First-principles data

We ran HSE06 on r²SCAN geometries on an In atom (neighbours O at 2.05, 2.12, 2.14 and 2.26 Å; H at 1.85 Å; nearest metal Zn at 3.09 Å; 1.85 Å from the defect) at an O vacancy holding one H (charge -1; as H on metal; the missing O was bonded to 2 In and 1 Ga; nearest metals Ga at 1.9 Å, In at 2.0 Å, In at 2.2 Å, Zn at 3.3 Å and Zn at 3.4 Å) in amorphous InGaZnO₄ with a low mass density of 4.75 g cm⁻³ (remark: such values missed their lab check, which had only other elements; a learned potential made the glass; the structure isn't a minimum in HSE06; metals trap two of the electrons, and in HSE06 such forms are almost never as stable as charge +1) and found that its ¹¹⁵In quadrupolar coupling constant C_Q is 141 MHz and its electric-field-gradient (EFG) asymmetry η is 0.37.
We ran r2SCAN on As on Si's site next to interstitial H in alpha-quartz SiO2 (space group P3221) (charge 0, C1 symmetry, local vibrational mode: the 3rd highest of 4, in a phonon gap) and found that its fraction of the mode's kinetic energy on a nearby O atom (larger contribution of 2 such atoms) is 0.26, its kinetic energy distribution (KED) fraction for the H atom in the defect is 0.25, its fraction of the mode's kinetic energy on a nearby Si atom (larger contribution of 2 such atoms) is 0.15, its normalized kinetic energy distribution (KED) weight in the mode for a neighboring O atom 0.97 Å away from the defect's H is 0.12, its fraction of the mode's kinetic energy on a nearby Si atom (smaller contribution of 2 such atoms) is 0.07 and its fraction of the mode's kinetic energy on a nearby O atom (smaller contribution of 2 such atoms) is 0.04.
We ran r²SCAN + T-matrix and Boltzmann transport on Bi_{Ge} in alpha-Ge (defect charge +1, conc. 1E20 cm-3, temp. 300 K, relaxation-time approx., w/o free-carrier scattering) (remark: this method missed its lab check on dopants that give free carriers) and found that its frequency at which the cumulative κ_L reaches 50% of its total is 1.1 THz and its phonon mean free path at 50% cumulative thermal conductivity is 520 nm.
We ran LDA on r²SCAN+rVV10 geometries on a free-standing (112) film of 8 cation layers cut from tetragonal (P42/nmc) HfO2 (indexed on a 3.6 × 3.6 × 5.2 Å cell, with 1 × (3 O replaced by 2 N) on each face per 36 Å² cell) (remark: not checked against measurements) and found that its energy of the uncleaved crystal above the bulk monoclinic phase (space group P21/c) is 114.6 meV per cation.
When Zr-doped β-Ga₂O₃ (C2/m, 4.17% of Ga sites substituted, 1.6×10²¹ cm⁻³) (periodic supercell, dopant charge state q = 0, site next to 6 O, undoped r2SCAN cell parameters, site point group m, SOC not included) is calculated with LAK on r²SCAN geometries (remark: not checked against measurements), the electron Fermi energy (E_F − E_c) with the donors replaced by host atoms and their electrons compensated by jellium is 1.343 eV.
We ran r²SCAN+rVV10 on the reaction [C6H6N]* + Hf(NMe2)4 → NMe2* + [C6H6N]Hf(NMe2)3 (Hf(NMe2)4 = tetrakis(dimethylamido)hafnium) at a full inhibitor layer of aniline (bound by aniline → C6H6N* + ½ H2; 4.5 per nm²) on pristine (100) surface of TiN (simulation cell cross-section 1.78 nm²) (remark: not checked against measurements; from a constrained structure, not a true saddle) and found that its E_TS relative to the separated reactants is 3.37 eV.
We ran RPBE ΔSCF on r²SCAN+rVV10 geometries on a Cl atom (in Cl3W; bonded to W, and to 2 Mo of the surface; Cl-W 2.68 Å, Cl-surface Mo 2.60 to 2.68 Å) of the adsorbed product of the step WCl4* → WCl3* + Cl* (earlier: WCl5 dissociates at its bond to Cl) on bare Mo(110) slab (areal coverage of 0.89 per square nanometer) (remark: its lab check passed, but had no case like this; the product may have lower forms) and found that its Fermi-referenced Cl 2p3/2 XPS binding energy calibrated to a single measured peak is 198.90 eV.
We ran harmonic transition-state theory on rev-vdW-DF2 on the reaction Ru(cymene)(tmm)* + O* → Ru(cyclo[C(CH(CH3)2)CHCHC(CH2)CHCH])(tmm)* + OH* on Ru(0001) (cymene: p-cymene, tmm: trimethylenemethane) (remark: this method missed its lab check on barriers) and found that its log10 of the site-normalized forward rate constant in s⁻¹ at unit coverages, 200 °C is -1.0, its log10 of the site-normalized forward rate constant in s⁻¹ at unit coverages, 300 °C is 1.4, its log10 of the site-normalized forward rate constant in s⁻¹ at unit coverages, 400 °C is 3.1 and its 300 °C reverse rate constant per site at unit coverages, log10(k/s⁻¹) is -21.8.